Computed values

Ba2BiTaO6 (Pmm2) by DFT (PBEsol) → me* 1.13 m_e
cubic intermetallic Li2AgIn (F-43m, cubic) by WC → density of states within about 0.2 eV of the Fermi energy 0.325 states/eV per atom, average vF 10.27 10⁵ m/s
rhombohedral tin lead selenide SnPb4Se5 (R-3m, rhombohedral), +2.4% strain applied along the [1-100] axis by optB88-vdW (remark: doubtful: the gap is so narrow that the bands may be crossed or inverted) → theoretical energy band gap 0.12 eV
monoclinic cesium copper zirconium telluride Cs2Cu2ZrTe4 (C2, monoclinic) by PET-OMAD-S (machine-learned potential) → cell volume per atom 32.7 Å³ per atom